| formula | symmetry | case | method | remark | result |
|---|---|---|---|---|---|
| tetragonal polymorph of Hf0.5Zr0.5O2 (P42/nmc) with 3.12% of its cation sites taken by La and 3.12% by P | - | stress-free, one quasi-random Hf15Zr15LaPO64 cell | HSE06 on r2SCAN+rVV10 geometries | not checked against measurements | ΔE_HOMO relative to the polar Pca2_1 phase, aligned at the anions -0.27 eV; CBM relative to the polar Pca21 phase's CBM, anion-aligned 0.17 eV |
| unbroken Al-O bond near the interface between amorphous Al2O3 and a single WSe2 layer | - | 1.8 Å into the amorphous Al2O3 from interface 1, total charge 0, reaction: among the atoms of Al-O + H2, a step that breaks Al-O and H-H and forms Al-H, Al-O and O-H | RPBE | one path at one site in one model; a more direct path may be much lower; not checked against measurements | ETS − EIS 1.23 eV; reverse barrier 0.82 eV |
| adsorbate-free Ru(0001) | - | O atom (bonded to C and Si) of intact adsorbed Si(nPr)(OMe)3, coverage 0.63 per nm² | r2SCAN ΔSCF on r2SCAN+rVV10 geometries | not checked against measurements | core-level O 1s binding-energy shift (relative to O bonded to C and Si in gaseous Si(nPr)(OMe)3, after adding the adsorbate-free surface's work function) 0.39 eV; initial-state part of the O 1s shift (relative to O bonded to C and Si in gaseous Si(nPr)(OMe)3, after adding the adsorbate-free surface's work function) 1.94 eV; final-state (screening) part of the O 1s shift (relative to O bonded to C and Si in gaseous Si(nPr)(OMe)3, after adding the adsorbate-free surface's work function) -1.55 eV |
| rutile stannic oxide | - | Sc replacing Sn, charge +1, spin 1, about C2v symmetry, nucleus: Sn with 6 O at 2.00 to 2.18 Å, 2.18 Å from the atom with the most spin, mean of 2 alike | HSE | the isotropic part lacks core polarization | isotropic ¹¹⁹Sn hyperfine coupling constant A_iso 60.5 MHz; anisotropic ¹¹⁹Sn hyperfine coupling constant b (A∥ = a + 2b) 2.39 MHz |
| bare anatase TiO2(101) | - | reaction NH3 → NH2* + H* (dissociative adsorption), 1.16 nm² cell | r2SCAN+rVV10 | so low a frequency is only rough | lower bound on the magnitude of the unstable-mode frequency at the transition state 192 cm-1 |
| Hf(NH3)F* dissociation to Hf(NH2)F* + H* on the HfN(100) surface exposing both Hf and N | - | - | rev-vdW-DF2 | this method puts whole depositions too far uphill | reaction energy relative to isolated adsorbed species, without coadsorbate interactions -1.78 eV |
| wurtzite Al0.67Sc0.33N(0001) capacitor with short-circuited W(110) electrodes | - | 10 cation planes thick, ordered alloy with zigzag chains of the rarer cation, bcc W strained to fit the film, abrupt single-domain model | LDA on r2SCAN+rVV10 geometries | the same calculation in r2SCAN+rVV10 missed its lab check; includes any change in the interface's bonding | electron barrier with polarization pointing away from the electrode minus that with it pointing toward the electrode -0.46 eV |
| 4H-carborundum | P6_3mc | complex formed by Ga replacing Si and Cl replacing C, 4H polytype, charge +1, spin 1/2, on the hexagonal site of C and the hexagonal site of Si, about Cs symmetry, nucleus: C with 4 Si at 1.88 to 1.90 Å, 4.39 Å from the atom with the most spin | DD-PBE0 on HSE06 geometries | - | ¹³C Fermi contact term a 19.1 MHz; anisotropic ¹³C HFC A_aniso (A∥ = A_iso + 2A_aniso) 1.73 MHz; N↑ − N↓ in the atom's Voronoi cell 0.016 electrons |
| amorphous Ga2O3 (a-Ga2O3) | - | O atom (bonded to 3 Ga; to 4 Ga without the defect; 1.72 Å from the defect) at an O vacancy holding one H (charge +1; as H on metal; the missing O was bonded to 3 Ga; nearest metals Ga at 1.8 Å, Ga at 2.1 Å, Ga at 2.4 Å, Ga at 3.2 Å and Ga at 3.5 Å) | r²SCAN | such values missed their lab check; a learned potential made the glass | ¹⁷O quadrupolar coupling constant C_Q 5.53 MHz; asymmetry parameter of the nuclear quadrupole interaction 0.58 |
| zircon-type ZrSiO4 | - | complex formed by an O vacancy and F replacing O, charge -1 | r²SCAN | such values missed their lab check, which had only other elements | initial-state ΔBE(Zr 3d) vs. defect-free crystal (single atom at r = 1.9 Å from defect center) -0.76 eV; initial-state ΔBE(Zr 3d) vs. defect-free crystal (single atom at r = 3.1 Å from defect center) -1.05 eV; initial-state ΔBE(Zr 3d) vs. defect-free crystal (single atom at r = 3.3 Å from defect center) -0.15 eV |
| bare AlN(10-10) | - | ordered monolayer of the phosphonic acid C12H27O3P (R-PO(OH)2 → RPO3H* + H*, R = dodecyl, H* on a surface anion), 2.59 molecules per nm², 2 per cell | rev-vdW-DF2 | this kind of calculation missed its lab check; such changes were mostly too negative; protons moved, so the layer isn't quite the equation's product | surface-dipole contribution to the work function change on coating (vacuum-level step, no band bending) 1.11 eV |
| product complex of the gas-phase protolysis Ir(Me-amd)(CO)2 + HCOOH → Ir(HCOO)(CO)2 + HMe-amd | - | singlet; HMe-amd: N,N'-dimethylacetamidine, Me-amd: N,N'-dimethylacetamidinate | ωB97X-D3(BJ) | - | r_H–N (bond formed during the reaction) 1.02 Å; bond order (Mayer) of the H–N bond formed on going from reactants to products 0.91 |